DFT results

We ran B3LYP on NOTa [I4₁md, #109] ((001) plane strained biaxially by +0.75%) and found that its calculated band gap is 2.48 eV. When unstrained NOTa (P21/c) is measured, the band gap is 2.5 eV.
We ran HSE on F₂Mn₂OSr₂Te₂ [I4/mmm, #139] (-1% [110] uniaxial strain) and found that its frequency of the lowest Γ-point optical mode (negative values denote imaginary frequencies) is 70.67 cm^-1.
When Al₄Se₂SiSn [I-4, #82] is calculated with LDA, the V/N is 24.5 Å³/atom.
We ran HSE on CaSn₂S₃ (calcium tin sulfide) [I4/mmm, #139] and found that its lattice parameter along the a axis is 4.082 Å, its c-axis lattice parameter is 17.42 Å, its density ρ is 4.275 g cm⁻³ and its mean NN distance is 2.854 Å.
We ran r²SCAN on TaPt [P4/nmm] and found that its V/N is 16.7 Å³/atom.
When K2Li4AsSb [Pmm2] is calculated with r²SCAN, the enthalpy of formation is -0.70 eV atom⁻¹.
When InAlGa₂P₄ (indium aluminum gallium phosphide) [Pmm2, #25] is calculated with PBEsol+D3(BJ), the ΔE_mix vs. Pmm2 InGa₃P₄ and Pmm2 InAl₃P₄ is 3.718 meV atom⁻¹.
When Hg₅S₂Te₄Zn [P3m1, #156] is calculated with GGA-PBEsol, the bulk elastic modulus is 47 GPa.
We ran BEEF-vdW on Ta₄GaSi (tantalum gallium silicide) [I422, #97] (fixed Zr₄GaSi cell) and found that its density of states within about 0.2 eV of the Fermi energy is 0.669 states/eV per atom.
We ran r2SCAN+D3(BJ) on BiInSb2S6 [Cm] (at 2 GPa) and found that its frequency of the lowest Γ-point optical mode (negative values denote imaginary frequencies) is 54.25 cm^-1.
When CsNO2 [Imm2] is calculated with r²SCAN, the V/N is 25.5 Å³/atom.
We ran r²SCAN on Ga₃AlBi₃N (gallium aluminum bismuth nitride) [Pmm2, #25] (remark: without LO-TO splitting) and found that its ω_max(Γ) is 642 cm^-1.
We ran HSE on the Zr-In-Ga compound Zr₄InGa [I422, #97] and found that its calculated band gap is 0.00 eV.
When the Y-Pt-Al compound YPtAl [P-62m, #189] is calculated with WC (remark: doubtful: the average over energy may be far from the value at the Fermi level itself, and can even change the other way), the density of states within about 0.2 eV of the Fermi energy is 0.665 states/eV per atom.
We ran r²SCAN on MgAg₂SnS₄ (magnesium silver tin sulfide) [I-4, #82] and found that its V/N is 23.8 Å³/atom.
When MgS₂TeZn₂ [Imm2, #44] (-0.8% [100] uniaxial strain) is calculated with r²SCAN, the E(ε) − E(0) is 0.379 meV atom⁻¹ and the applied uniaxial stress (σ > 0 for tension) is -0.612 GPa.